Simulation summary

1. RbAgI2 (No. 164), at 4 GPa: GGA-PBEsol (remark: without LO-TO splitting) ω_max(Γ) 127 1/cm
2. rocksalt lanthanum phosphide (No. 225): PBE+D3 (remark: without LO-TO splitting) ω_max(Γ) 177 1/cm
3. ordered Bi2S1.5Te1.5, two-dimensional structure: GGA-PBE (remark: without LO-TO splitting) ω_max(Γ) 222 1/cm
4. tin monoxide (No. 31): rVV10 (remark: without LO-TO splitting) ω_max(Γ) 464 1/cm